Formula	Symmetry	Case	Theory	Result
B1 magnesium oxide	-	B_O defect	r2SCAN	B–O nearest-neighbour bond length for charge +5 1.37 angstrom; B off-site displacement, q = +5 2.10 angstrom; B–O nearest-neighbour bond length for charge +4 1.43 angstrom; B off-site displacement, q = +4 1.97 angstrom; B–O nearest-neighbour bond length for charge +3 1.52 angstrom; B off-site displacement, q = +3 1.83 angstrom
sinoite (disilicon dinitride oxide)	-	B_i defect	r2SCAN	B–O nearest-neighbour bond length for charge -3 1.47 angstrom
ordered Hf0.5Zr0.5O2	P-1, triclinic	B_O defect, an ordered alloy, on the 2i site with 1 Hf + 2 Zr + 1 O neighbours at a mean 2.20 Å	HSE06	B–O nearest-neighbour bond length for charge +5 1.46 angstrom; B off-site displacement, q = +5 2.04 angstrom; B–O nearest-neighbour bond length for charge +3 1.49 angstrom; B off-site displacement, q = +3 1.40 angstrom; B–O nearest-neighbour bond length for charge +1 1.52 angstrom; B off-site displacement, q = +1 1.38 angstrom